DFT results

At the DFT (r2SCAN) level, the (010) surface of Sr2RhO5 (P21/c) shows a surface energy of 0.93 J/m2.
According to DFT (r2SCAN), the (312) surface of Ni2B (I4/mcm) (no spin) has a surface energy of 2.53 J/m2.
According to DFT (PBEsol), a (01-14)-oriented surface of trigonal Mg<sub>2</sub>N<sub>6</sub>ScTi<sub>2</sub>V (P3m1) has a surface energy of 1.21 J/m2.
At the DFT (r2SCAN) level, the (120) surface of Ni5ZrO4(BO3)2 (Pmc21) shows a surface energy of 1.01 J/m2.
At the DFT (r2SCAN) level, a (101)-oriented surface of tetragonal titanium chromium indium germanide (Ti<sub>4</sub>Cr<sub>2</sub>InGe) (P-4m2) shows a surface energy of 1.99 J/m2.
According to DFT (r2SCAN), the (110) surface of LuCo2Zn4 (I4/mmm) has a surface energy of 1.43 J/m2.
According to DFT (r2SCAN), a (10-10)-oriented surface of hexagonal C<sub>2</sub>Hf<sub>2</sub>NTa (P6<sub>3</sub>/mmc) has a surface energy of 2.59 J/m2.
Experiment gives O2Si (phase not stated) a mean surface energy of 0.287 J/m². At the DFT (r2SCAN) level, a (310)-oriented surface of rutile-type O<sub>2</sub>Si shows a surface energy of 1.66 J/m2.
According to DFT (r2SCAN), a (213)-oriented surface of tetragonal Mn-Pd-Pt compound Mn<sub>4</sub>Pd<sub>3</sub>Pt (I4/mmm) has a surface energy of 1.86 J/m2.
According to DFT (r2SCAN), a (110)-oriented surface of cubic Au-Cd compound AuCd (P2<sub>1</sub>3) has a surface energy of 0.78 J/m2.
At the r2SCAN+rVV10 level, the (11-1) surface of InSn3Sb (C2/m) shows a surface energy of 0.67 J/m2.
According to r2SCAN+rVV10, the (102) surface of Hg2SnSiAs4 (I-4) has a surface energy of 0.65 J/m2.
According to DFT (r2SCAN), a (310)-oriented surface of tetragonal calcium nickel silicide (CaNi<sub>4</sub>Si<sub>4</sub>) (I4/m) (no spin) has a surface energy of 1.42 J/m2.
At the DFT (r2SCAN) level, a (100)-oriented surface of tetragonal strontium silver selenide (SrAg<sub>2</sub>Se<sub>2</sub>) (I4<sub>1</sub>/amd) (remark: may be polar) shows a surface energy of 0.48 J/m2.
At the DFT (r2SCAN) level, the (01-15) surface of ScGa2AlO6 (R3) shows a surface energy of 1.62 J/m2.
According to DFT (r2SCAN), a (211)-oriented surface of cubic Cs<sub>4</sub>SiTe<sub>4</sub> (P-43n) has a surface energy of 0.19 J/m2.
According to DFT (r2SCAN), a (001)-oriented surface of tetragonal CdCo<sub>2</sub>LiMn<sub>4</sub>S<sub>8</sub> (P-42m) has a surface energy of 0.86 J/m2.
According to DFT (r2SCAN), the (11-20) surface of MnFeO3 (R3) has a surface energy of 1.15 J/m2.
According to DFT (r2SCAN), a (110)-oriented surface of tetragonal vanadium manganese carbide (V<sub>3</sub>Mn<sub>20</sub>C<sub>6</sub>) (I4/mmm) has a surface energy of 2.09 J/m2.
At the DFT (r2SCAN) level, a (10-14)-oriented surface of rhombohedral lanthanum silver iron oxide (LaAgFe<sub>2</sub>O<sub>6</sub>) (R32) shows a surface energy of 0.90 J/m2.
At the DFT (PBEsol) level, the (01-18) surface of ZrTa2N2 (R-3m) shows a surface energy of 2.27 J/m2.
According to DFT (r2SCAN), a (110)-oriented surface of orthorhombic Sc-Ni-Cu compound Sc<sub>2</sub>NiCu (Amm2) (no spin) has a surface energy of 1.44 J/m2.
According to DFT (PBEsol), the (10-14) surface of Cr2GeC (P63/mmc) (no spin) has a surface energy of 2.03 J/m2.
According to r2SCAN+rVV10, the (201) surface of As2TeS2 (Cc) has a surface energy of 0.24 J/m2.